First-principles data

At the r²SCAN level, an O atom (bonded to 2 In and 1 Ga; 2.89 Å from the defect) at an O vacancy with one H 3.8 Å away (charge -1; as H on metal; the missing O was bonded to 1 Ga and 2 Zn; the metals nearest to the vacant site are In at 1.6 Å, In at 1.8 Å, Zn at 1.9 Å, Zn at 3.5 Å and In at 3.6 Å) in amorphous In-Ga-Zn-O (In:Ga:Zn = 5:1:3) (remark: such values missed their lab check; a learned potential made the glass; it may ionize in a larger cell; metals trap two of the electrons, and in HSE06 such forms are almost never as stable as charge +1) shows a ¹⁷O quadrupole coupling C_Q (eQV_zz/h) of -3.37 MHz and an electric field gradient asymmetry parameter of 0.86.
At the LAK on r2SCAN geometries level, an O atom (of a hydroxyl; neighbours Ga at 1.94 Å (which has 4 O), In at 2.28 Å (6 O), In at 2.40 Å (4 O); H at 1.004 Å; 1.0 Å from the defect) at interstitial H (charge -1; as a hydroxyl; nearest metals Ga at 2.3 Å, Ga at 2.6 Å, In at 2.6 Å, Ga at 2.6 Å and In at 2.7 Å) in a-InGaO (In:Ga = 1:1) (remark: such values missed their lab check; a learned potential made the glass; metals trap two of the electrons, and in HSE06 such forms are almost never as stable as charge +1; includes a lasting rearrangement of the glass; the sign means little, as η is near 1) shows a ¹⁷O quadrupole coupling C_Q (eQV_zz/h) of -4.35 MHz and an electric field gradient asymmetry parameter of 0.81.
According to LAK on r2SCAN geometries, an O atom (bonded to 4 In; 3.69 Å from the defect) at an O vacancy (charge +2; the missing O was bonded to 2 In and 1 Ga; nearest metals In at 2.0 Å, Ga at 2.1 Å, Ga at 2.5 Å, In at 2.7 Å and Ga at 3.3 Å) in amorphous InGaZnO4 (cooled at 3 K/ps) (remark: such values missed their lab check; a learned potential made the glass) has a ¹⁷O quadrupole coupling C_Q (eQV_zz/h) of -1.13 MHz.
At the r²SCAN level, an O atom (bonded to 1 Ga and 3 Zn; 3.89 Å from the defect) at interstitial H (charge +1; as a hydroxyl; nearest metals Zn at 2.5 Å, Zn at 2.5 Å, Zn at 2.5 Å, Zn at 2.8 Å and Zn at 2.8 Å) in a-GaZnO (Ga:Zn = 1:2) (remark: such values missed their lab check; a learned potential made the glass) shows a ¹⁷O quadrupole coupling C_Q (eQV_zz/h) of 3.14 MHz and an electric field gradient asymmetry parameter of 0.25.